First-principles data

Within transition-state theory on rev-vdW-DF2//r²SCAN+rVV10, the reaction [S]* + Mo(CO)6 → [S]Mo(CO)5* + CO at a full inhibitor layer of benzenethiol (bound by PhSH → C6H5* + S* + ½ H2; 2.0 per nm²) on W(110) (clean surface) (supercell area 1.48 nm², p$_{gas}$ = 10 Pa) (remark: not checked against measurements; from a constrained structure, not a true saddle; with estimated vibrations) is found to have an activation energy of the reaction from the adsorbed state, from the local Arrhenius slope at 250 °C of 0.25 eV, a log10(k/s⁻¹) from the adsorbed state at 250 °C of 10.7, a base-10 logarithm of the reverse rate coefficient in s⁻¹ at 250 °C of 3.4 and a log10 of the reaction probability per surface collision at 250 °C of -6.0.
gaseous CO2 (name: carbon dioxide) was studied in ωB97X-D3(BJ), where its central atom–ligand distance d(C–O) equals 1.159 angstrom and its O–C–O angle equals 180 deg.
Within DD-PBE0 on HSE06 geometries, interstitial O in monoclinic hafnium(IV) oxide (charge +1, spin 1/2, about C1 symmetry, nucleus: Hf with 8 O at 2.04 to 2.77 Å, 2.77 Å from the atom with the most spin) is found to have a spin density integrated over the atom's Voronoi cell of -0.003 electrons.
Within PBEsol + Boltzmann transport with a constant relaxation time, Cu$_4$RbS$_3$ (space group P4/mmm, no. 123) (r2SCAN lattice parameters and atomic positions) (remark: the same calculation in r2SCAN missed its lab check on Hall coefficients for a constant mean free path; so anisotropic that a polycrystal's value can lie far from the mean) is found to have an ordinary Hall coefficient R$_0$ at 295 K in a weak field parallel to a (negative for electron-like carriers) of 8.18 ×10⁻¹⁰ m³/C, an ordinary weak-field Hall coefficient at 295 K with the field along the c axis (negative for electron-like carriers) of 3.04 ×10⁻¹⁰ m³/C and an ordinary R$_H$ at 295 K (low-field limit, directional average, negative if electron-like) of 6.47 ×10⁻¹⁰ m³/C.
Within r2SCAN, Mg/Hf co-substituted wurtzite GaN with cation-site fractions of 16.7% Mg and 16.7% Hf (0 GPa, one Ga$_{32}$Mg$_8$Hf$_8$N$_{48}$ quasirandom supercell, lowest of the unconstrained ferroelectric switching paths found, 48 formula units) (remark: not checked against measurements) is found to have a polarization reversal barrier of 84.0 meV per formula unit.
Within detailed balance with unit sticking on r²SCAN+rVV10//rev-vdW-DF2, atomic F adsorbed on Mo/N-terminated β-Mo2N(001) (remark: the same calculation in rev-vdW-DF2 missed its lab check on binding energies) is found to have a desorption rate constant at 200 °C, log10(k/s⁻¹) of -41.4, a desorption rate constant at 300 °C, log10(k/s⁻¹) of -31.6 and a desorption rate constant at 400 °C, log10(k/s⁻¹) of -24.8.
Within PBEsol (partly with r²SCAN force constants) + T-matrix and Boltzmann transport, interstitial Na in 2H-aluminium nitride (defect charge +1, concentration 1e20 cm⁻³, carrier-phonon scattering not included) (remark: the same calculation in r2SCAN missed its lab check on dopants that give free carriers; the defect's scattering is probably a little low) is found to have a mean defect scattering rate of 2 THz phonons of 0.30 ns⁻¹, a mean defect scattering rate of 3 THz phonons of 1.6 ns⁻¹, a mean defect scattering rate of 4 THz phonons of 5.3 ns⁻¹, a mean defect scattering rate of 6 THz phonons of 52 ns⁻¹, a mean defect scattering rate of 8 THz phonons of 120 ns⁻¹ and a mean defect scattering rate of 12 THz phonons of 160 ns⁻¹.
Within r²SCAN ΔSCF on r²SCAN+rVV10 geometries, an I atom (bonded to Hf; one of 3 alike) of intact adsorbed HfI4 on a-Al$_2$O$_3$ (7.2 OH/nm²) (at a coverage of 0.90/nm²) (remark: not checked against measurements; one small patch, and a learned potential made the glass; the surface is metastable, as it has a lower form; a bond of the surface opens) is found to have an I 3d5/2 core-level shift (CLS) from the line of I bound to Hf in gas-phase HfI$_4$ of -2.99 eV, an initial-state contribution to the I 3d5/2 core-level shift relative to I bonded to Hf in gas-phase HfI$_4$ of -2.18 eV and a final-state contribution to the I 3d5/2 core-level shift relative to I bonded to Hf in gas-phase HfI$_4$ of -0.81 eV.
Si-site Al in zircon-type hafnium(IV) silicate (spin state with total moment 1 μB for defect charge 0 and 0 μB for defect charge -1) was studied in HISS (remark: the same atoms are lower as another defect), where its mass-weighted displacement ΔQ between charge states 0 and -1 equals 3.18 amu^½ Å and its largest shift in atomic position between the relaxed 0 and -1 charge states equals 0.19 angstrom.
Within PBE0-D3(BJ), the gas-phase reaction InMe2(OMe) → InHMe2 + HCHO (remark: not checked against measurements) is found to have a ΔH$_{rxn}$ at 298 K of 134.8 kJ/mol and a reaction entropy at 298 K and 1 bar of 148 J/(mol K).
Lu-doped polar orthorhombic ZrO$_2$ (Pca2₁) with Lu on 6.25% of cation sites and charge-compensating vacancies on 1.56% of O sites (biaxially strained (+2%) (111) film, one Zr$_{30}$Lu$_2$O$_{63}$ special quasi-random supercell, monodomain state, direction 1 the long axis and direction 3 the polar axis, with P measured from fluorite) was studied in LDA (remark: not checked against measurements), where its e$_{33}$ equals -1.18 C/m2, its e$_{31}$ equals -1.03 C/m2, its e$_{32}$ equals -1.60 C/m2, its e$_{15}$ equals -0.11 C/m2 and its e$_{24}$ equals 0.89 C/m2.
An O atom (bonded to 2 In and 1 Ga; 3.57 Å from the defect) at interstitial H (charge -1; as H on metal; nearest metals In at 1.7 Å, Ga at 2.8 Å, Ga at 3.5 Å and Zn at 3.7 Å) in low-density amorphous InGaZnO$_4$ (4.75 g/cm³) was studied in HSE06 on r²SCAN geometries (remark: such values missed their lab check; a learned potential made the glass; usually not the lowest form at this charge), where its ¹⁷O C_Q equals 4.90 MHz.
Within RPBE, C substituting for Si at the coincidence interface of B20 CoSi(001) with N-terminated TiN(111) (one solute atom per 1.15 nm², matched at 6:15 surface cells, rotated by 0°, TiN strained by 1.5% and -2.4%) (remark: the same calculation in r2SCAN missed its lab check; an idealized interface, with no sites tried inside the TiN; the host has moments that may be an artifact; the interface was relaxed in a higher electronic state) is found to have a change in ideal work of separation per segregant atom, Rice-Wang thermodynamic model, segregant on the TiN fracture surface (negative if embrittling) of 1.41 eV.
the reaction C2H2* → 2 CH* on Si-terminated TiSi(210) (axes b < c < a) was studied in rev-vdW-DF2, where its breaking C–C bond length in the transition state equals 2.15 angstrom, its TS imaginary mode frequency with a frozen slab (absolute value) equals 423 cm^-1, its q$_{Bader}$(ads) at the TS equals -2.20 e and its change in forward activation energy on including zero-point energy equals -0.11 eV.
The reaction C6H13S* + H2O → HexSH + OH* at a full inhibitor layer of hexanethiol (bound by HexSH → C6H13S* + ½ H2; 5.7 per nm²) on Ru(0001) (clean surface) (slab cell with a surface area of 1.57 nm²) was studied in r²SCAN+rVV10, where its Bader partial charge on the reacting S atom in the transition-state structure equals -0.34 e, its Bader partial charge on the reacting O atom in the transition-state structure equals -1.14 e and its Bader partial charge on the reacting H atom in the transition-state structure equals 0.38 e.
the gas-phase dissociation Ti(C5Me5)(OMe)2⁺ → Ti(OMe)2 + C5Me5⁺ was studied in ωB97M-V//ωB97X-D3(BJ) (remark: not checked against measurements), where its dissociation energy (T = 0 K) equals 4.71 eV.